[PBEsol, at 300 K with vibrations] Tb2RuIn [Fm-3m]: mean atomic volume at room temperature from the PBEsol functional with lattice vibrations = 22.41 A^3/atom
[r²SCAN] Nb2Se3 [P21/m, No. 11]: solar absorptance of a flat surface = 59 %, daylight transmittance at a film thickness of 200 nm = 0.0 %, power reflection coefficient at 633 nm = 39 %, localised surface plasmon Q factor (−ε1/ε2) for 633 nm light = 0.00, reflectance difference between polarizations at 633 nm = 3 points
[GGA-PBEsol] BaBeP [P-6m2, No. 187]: mean atomic volume = 20.7 A^3/atom
[HSE06] MgBe2F6 [P1, No. 1]: calculated bandgap energy = 9.76 eV
[Boltzmann equation in PET-MAD, on a structure that the potential relaxed and DFT didn't] zinc bromide [P41212, No. 92], temperature: 300: Tr(κL)/3 at room temperature (BTE, ML interatomic potential) = 0.62 W/m·K, phonon thermal conductivity in the direction of highest conductivity at room temperature from Boltzmann transport calculations with an ML potential = 0.63 W/m·K, lattice contribution to the thermal conductivity at room temperature, minimized over direction (Boltzmann equation, ML interatomic potential) = 0.61 W/m·K, highest-to-lowest directional ratio of lattice thermal conductivity κl at room temperature obtained by solving the BTE with a machine learning potential (MLP) = 1.04, MLIP-BTE average κ_lat at room temperature with no isotope scattering = 0.62 W/m·K, MLIP-BTE average phonon linewidth normalized by frequency at room temperature = 3.9 %
[r2SCAN+rVV10] ZnSnS2 [P3m1, No. 156]: magnetic moment = 0.00 Bohr magnetons per atom
[r²SCAN] LiAlSiS4 [I-4, No. 82]: mean atomic volume = 20.7 A^3/atom
[r²SCAN] LiBF4 [P21]: ρ_calc = 2.49 g/cm3, cohesive energy = 5.06 eV per atom [measured: LiBF4 (P3121): density = 1.967 g/cm³]
[LDA] copper(III) fluoride [R-3c, No. 167]: magnetic moment = 0.00 Bohr magnetons per atom
[r²SCAN] ScAlSe3 [Ama2, No. 40]: electron effective mass m* = 0.95 m₀
[r²SCAN] Sm2OSF2 [P63/m, No. 176], temperature: 300: max. principal κL (300 K, BTE, r2SCAN) = 6.90 W/m·K, average LTC at room temperature excluding isotope scattering, from r2SCAN Boltzmann transport calculations = 3.92 W/m·K, 4ph scattering rate Γ_4ph normalised by the total rate for heat-carrying modes at room temperature (BTE with r2SCAN force constants) = 3 %, phonon MFP at 50% of cumulative κL at room temperature from the Boltzmann transport equation with r2SCAN = 31.2 nm
[at 0 K, r2SCAN] KLiAl2Te4 [I-4, No. 82]: largest clamped electro-optic coefficient = 1.95 pm/V, clamped (n³r)_max = 24.2 pm/V, largest clamped electro-optic figure of merit n³r/ε with ε along the field = 2.55 pm/V
[r²SCAN] WMoO6 [Pc]: high-frequency dielectric constant = 5.50
[HSE06] BaSrO2 [Fd-3m]: calculated bandgap energy = 3.87 eV
[r²SCAN] CaZn2AsP [Pnma]: electron effective mass m* = 0.35 m₀
[HSE06] K2Hf(BO3)2 [P-3m1]: calculated bandgap energy = 5.77 eV
[r²SCAN] BiThO2(IO4) [Pc]: high-frequency dielectric constant = 5.21
[r2SCAN, of the electrons alone, at long wavelengths] Ca5Si2N6 [C2/m, No. 12]: real part of the refractive index = 2.186, birefringence Δn = 0.052
[GGA-PBEsol] NaHg [Cmmm, No. 65], wavelength: 800, thickness: 10: lowest plasma energy Ep over electric-field directions = 5.45 eV, principal plasma energy ratio ħω_p,mid/ħω_p,max = 0.89, spectral width of the transparent region above the lowest plasmon frequency = 0.03 eV, power reflection coefficient at 800 nm = 90 %, localised surface plasmon Q factor (−ε1/ε2) for 800 nm light = 4.07, color coordinate L* = 79
[r²SCAN] CsTlF3 [R-3, No. 148]: ρ_calc = 6.00 g/cm3, E_hull (compound itself excluded from the hull) = -6 meV per atom, cohesive energy = 3.53 eV per atom
[r2SCAN+rVV10] AgCuSb2S4 [Pmn21, No. 31]: frequency of the lowest Γ-point optical mode = 21 cm⁻¹, ω_max(Γ) with LO–TO splitting = 350 cm⁻¹, lowest IR-active phonon frequency = 37 cm⁻¹, static birefringence = 2.66
[r2SCAN+D4] Cu2ZrBr6 [R-3, No. 148]: ρ_calc = 4.72 g/cm3
[r2SCAN+rVV10] NaMgBO3 [C2/c, No. 15]: ρ_calc = 3.00 g/cm3, E_hull (compound itself excluded from the hull) = -6 meV per atom, cohesive energy = 5.62 eV per atom
[r2SCAN with independent particles and HSE06's gap] In3AsSe3 [Amm2, No. 38], gap: HSE06, wavelength: 589, thickness: 500: electronic contribution to the relative permittivity at the independent-particle level = 7.39
[HSE06] MnSbS2Br [C2/m, No. 12]: calculated bandgap energy = 2.26 eV
[r2SCAN, from the optical spectrum] LiYSe [R-3m, No. 166]: free-carrier plasma frequency ωp = 1.43 eV
[r²SCAN] K4HfO4 [C2/c]: magnetic moment = 0.00 Bohr magnetons per atom
[HSE06] LiBaP [P-6m2, No. 187]: calculated minimum direct band gap = 1.37 eV
[r²SCAN] LiMg2Ga [P63/mmc, No. 194]: width of the spectral range with hyperbolic behavior = 0.00 eV, chroma C* = 2, color coordinate L* = 85, redness (a*) = 2, CIELAB yellow-blue coordinate b* = -1, lowest plasma energy Ep over electric-field directions = 3.66 eV
[HSE06] NaLaTe2 [R-3m, No. 166]: mean atomic volume = 34.9 A^3/atom
[r2SCAN+rVV10] lithium orthoniobate [C2/m, No. 12]: ρ_calc = 3.48 g/cm3, cohesive energy = 5.51 eV per atom
[HSE06] HgAs2O6 [P-31m, No. 162]: calculated minimum direct band gap = 3.44 eV